a free-standing (001) film of 6 cation layers cut from monoclinic (P21/c) ZrO2, 2×1 cell, bare, doped with 1 Ti for Zr per 54 Å² cell, dopants in the middle layers; r2SCAN+rVV10 (remark: not checked against measurements); mean Ti ECoN 5.0; average Ti bond length 1.939 angstrom; mean QTAIM charge of Ti 2.33 e; average change in bond vectors far from the dopants 0.03 angstrom
amorphous Ga-Zn oxide (Ga:Zn = 1:5), Zn atom (bonded to 4 O; 3.92 Å from the defect) at interstitial H (charge -1; as a hydroxyl; nearest metals Ga at 2.4 Å, Zn at 2.4 Å, Zn at 2.8 Å, Zn at 3.0 Å and Zn at 3.1 Å); LAK on r2SCAN geometries (remark: such values missed their lab check; a learned potential made the glass; metals trap two of the electrons, and in HSE06 such forms are almost never as stable as charge +1; includes a lasting rearrangement of the glass; the sign means little, as η is near 1); ⁶⁷Zn quadrupole coupling constant (C_Q) 17.4 MHz
aqueous [Zr(C6H12NO3)(OH)(H2O)], distorted octahedral, singlet, ligand bound by 3 alcohol O and 1 amine N; ligand, in any protonation state: triethanolamine; B3LYP-D4/C-PCM with no outer waters; highest harmonic frequency 3843 1/cm
ZrSi2 (space group Cmcm), C49 structure, axes c < a < b, in tension along [100], other stresses relaxed; RPBE (remark: past the first instability in r2SCAN); Cauchy stress at 10% tensile strain 14.6 GPa; Cauchy stress at 12.5% tensile strain 17.0 GPa; Cauchy stress at 15% tensile strain 19.0 GPa; Cauchy stress at 17.5% tensile strain 20.5 GPa; Cauchy stress at 20% tensile strain 21.7 GPa; Cauchy stress at 22.5% tensile strain 22.0 GPa
a-In-Ga-O (cation ratio In:Ga = 3:1), O atom (bonded to 4 In; 2.64 Å from the defect) at an O vacancy holding one H (charge +1; as H on metal; the missing O was bonded to 4 In; nearest metals In at 2.0 Å, In at 2.2 Å, In at 2.4 Å, In at 2.6 Å and In at 3.3 Å); r²SCAN (remark: such values missed their lab check; a learned potential made the glass); ¹⁷O quadrupolar coupling constant C_Q 1.30 MHz; quadrupolar asymmetry parameter ηQ 0.84
a-In–Ga–Zn–O with cation ratio In:Ga:Zn = 3:2:1, O atom (bonded to 2 In and 1 Ga; 2.77 Å from the defect) at an O vacancy (charge +2; the missing O was bonded to 1 In and 2 Ga; nearest metals Ga at 1.7 Å, In at 2.3 Å, Ga at 2.9 Å, Ga at 3.0 Å and In at 3.5 Å); HSE06 on r2SCAN geometries (remark: such values missed their lab check; a learned potential made the glass; the sign means little, as η is near 1); ¹⁷O quadrupolar coupling constant C_Q -3.15 MHz
orthorhombic dinickel silicide (Ni₂Si) (space group Pnma), Sn diffusion via vacancies, Ni-substitutional, in a pair with V_Ni, axes chosen so that c > a > b, rich limits at Δμi = 0 or zero vacancy formation energy, whichever is reached first, without other compounds; PBEsol on r2SCAN geometries (remark: the same calculation in r2SCAN missed its lab check; an upper bound; diffusion in real samples may be far faster); Q with thermal equilibrium vacancies (Ni-rich limit) 2.26 eV; Q with thermal equilibrium vacancies (Si-rich limit) 1.33 eV
beta-gallium(III) oxide, Li_Ga-F_O, charge 0, spin 1/2, on the Ga site with 4 O at a mean 1.84 Å and the O site with 3 Ga at a mean 1.91 Å, about C1 symmetry, nucleus: O with 2 Ga at 1.89 to 2.02 Å and 1 Li at 1.95 Å, with the most spin; DD-PBE0 on HSE06 geometries; isotropic ¹⁷O hyperfine constant A_iso -59.7 MHz; ¹⁷O anisotropic hfi parameter (A∥ − a)/2 -129 MHz; ¹⁷O CQ -12.9 MHz; spin density integrated over the atom's Voronoi cell 0.849 electrons
amorphous SiO₂ surface with 4.1 OH groups per square nanometer, reaction (O)2SiH(NMe2)* + H2O → (O)2SiH(OH)* + HNMe2 (co-reactant's ligand exchange; following O-H* + SiH(NMe2)3 → O-SiH(NMe2)2* + HNMe2 and then O-H* + O-SiH(NMe2)2* → (O)2SiH(NMe2)* + HNMe2; the grafted Si is bonded to two O of the surface), slab area 1.45 nm² per cell; HSE06-D3(BJ)//r2SCAN+rVV10 (remark: one patch of a glass that a learned potential made); vacuum-referenced LUMO level of the slab after the step and desorption of any gaseous product -1.88 eV
α-tellurium dioxide (space group P4₁2₁2), Arᵢ center; DD-RSH-CAM (remark: the guest may have taken a host atom's site; this charge state isn't settled); nearest-neighbor Ar-O distance (charge state +2) 2.64 angstrom
aqueous-phase scission of the yttrium–oxygen bond in YF₂(H₂O)-OY(OH)₂(H₂O) (a molecular model for Y₂O₃) by the HF₂⁻ ion, with 3 extra explicit water molecules and 1 M etchant, route where the new group first attaches to the metal; LC-ωPBE-D3(BJ)/SMD//B3LYP-D4 (remark: this method missed its lab check; includes the metal's uptake of water; the metal may hold too few waters; forms with a further bridge, which can be much lower, were left out); Gibbs free energy of TS2 (Y–F bond formation) relative to the separated reactants at 25 °C -91.8 kJ mol⁻¹
2H-molybdenum diselenide, Feᵢ center; r2SCAN+rVV10 with HSE06 band edges (remark: a lower state may be missing); minimum stable charge q_min -1 e
a-Ga-Zn-O (cation ratio Ga:Zn = 5:1), Zn atom (bonded to 6 O; to 5 O without the defect; 3.52 Å from the defect) at interstitial H (charge -1; as a hydroxyl; nearest metals Ga at 2.3 Å, Ga at 2.6 Å, Ga at 2.7 Å, Zn at 3.0 Å and Ga at 3.2 Å); HSE06 on r2SCAN geometries (remark: such values missed their lab check; a learned potential made the glass; metals trap two of the electrons; includes a lasting rearrangement of the glass); ⁶⁷Zn quadrupole coupling constant (C_Q) -33.3 MHz
SiF₃CH₃ adsorbed on the Si-terminated HfSi(210) surface (b < c < a); optB88-vdW//rev-vdW-DF2 (remark: the same calculation in rev-vdW-DF2 missed its lab check); ΔE_ads (negative for stable adsorption) -0.66 eV; ΔE_form (ref. CH₄(g), SiH₄(g), HF(g), H₂(g)) -4.68 eV
alpha-SnO (space group P4/nmm), F on O's site next to a vacancy of Sn, charge -1, atom: O with 3 Sn at 2.10 to 2.12 Å, 2.4 Å from the defect; r²SCAN; ground-state Bader charge of O -1.28 e; change in O Bader charge relative to the perfect crystal 0.04 e
amorphous PtAl2, melt-quenched; PBEsol (remark: a learned potential made the glass); typical Pt–Pt nearest-neighbor distance 2.91 angstrom; typical Pt→Al NN distance 2.48 angstrom; typical Al–Al nearest-neighbor distance 2.72 angstrom
amorphous In-Ga oxide (In:Ga = 1:1), Ga atom (bonded to 4 O; 3.57 Å from the defect) at an O vacancy (charge 0; the missing O was bonded to 1 In and 2 Ga; nearest metals Ga at 1.5 Å, In at 1.6 Å, Ga at 2.6 Å, Ga at 3.3 Å and In at 3.4 Å); HSE06 on r2SCAN geometries (remark: such values missed their lab check; a learned potential made the glass); gallium-71 quadrupolar coupling C_Q -21.1 MHz
hydroxylated (1̄11) surface of monoclinic HfO₂ (2.3 terminal OH/nm², 2.3 bridging OH/nm², 2.3 H₂O/nm²), surface O atom (bonded to 2 H and Hf; donating an H bond to O; 0.3 Å below the adsorbate-free surface's top heavy atom) beside reacted HBr (split into Br (on Hf) and H (on O)), coverage = 0.76/nm2; r2SCAN on r2SCAN+rVV10 geometries (remark: other products may be lower); ground-state Bader charge of O -1.35 e; QTAIM charge of O in the presence of the core hole, including the hole's charge -0.94 e
the reaction SiH2Cl2* → SiH2Cl* + Cl* on Si-terminated Mo3Si(110) precovered with 8.9 Si per nm², 1.35 nm² cell; RPBE//rev-vdW-DF2; reverse barrier referenced to the products adsorbed separately 1.30 eV; transition-state energy referenced to the vapour-phase reactant 0.95 eV
ZrSiO4 (space group I41/amd), Mo migration by the interstitial mechanism, path: the lowest for long-range travel along one line, charge +2; PBEsol (remark: not checked against measurements); migration energy barrier 1.03 eV; migration volume ΔVm = ∂Em/∂P 2.4 Å3
a-In–Ga–Zn–O with cation ratio In:Ga:Zn = 1:3:2, O atom (bonded to 2 Ga and 1 Zn; 3.02 Å from the defect) at an O vacancy (charge 0; the missing O was bonded to 1 Ga and 3 Zn; nearest metals Zn at 1.2 Å, Ga at 1.4 Å, Zn at 3.0 Å, Zn at 3.2 Å and Ga at 3.2 Å); LAK on r2SCAN geometries (remark: such values missed their lab check; a learned potential made the glass; includes a lasting rearrangement of the glass); ¹⁷O quadrupolar coupling constant C_Q 3.82 MHz
an O vacancy with added N near the interface of Al2O3 on Al0.25Ga0.75N(0001), 0.8 Å into the amorphous Al2O3 from interface 1, the Ga face, (0001), of Al0.25Ga0.75N against Al2O3; r²SCAN (remark: one site in one model; a nearby site is lower; a lower state of another sort isn't counted; a lower structure may be missing; not checked against measurements); binding energy with respect to atomic N (positive = exothermic binding), q = +2 → +2 2.36 eV; binding energy with respect to free atomic nitrogen (positive if favorable) for a Fermi level at the Al₀.₂₅Ga₀.₇₅N valence band edge 2.36 eV; N binding energy relative to the gas-phase atom (positive when bound, EF midway between the VBM and CBM of Al₀.₂₅Ga₀.₇₅N) 4.60 eV
HZO (HfZrO₄) (space group Pc), La_Hf-Ga_Hf, polar orthorhombic phase, Hf and Zr in alternate (001) planes, charge -1, spin 1/2, about C1 symmetry, nucleus: O with 2 Hf at 2.07 to 2.12 Å and 1 Zr at 2.15 Å, 2.62 Å from the atom with the most spin; HSE06 (remark: this charge is never the stable one); isotropic ¹⁷O hyperfine constant A_iso -7.14 MHz; ¹⁷O anisotropic hfi parameter (A∥ − a)/2 -6.31 MHz; ¹⁷O CQ 1.68 MHz; electric field gradient asymmetry parameter 0.44; spin density integrated over the atom's Voronoi cell 0.035 electrons; local s-channel spin population (PAW-sphere projection) 0.001 electrons
reaction HfCp(NH)Cl2* → Hf(HCl)CpNCl* on Hf/N-terminated HfN(100); rev-vdW-DF2 (remark: this method puts whole depositions too far uphill); ΔE_rxn (species adsorbed separately) 3.01 eV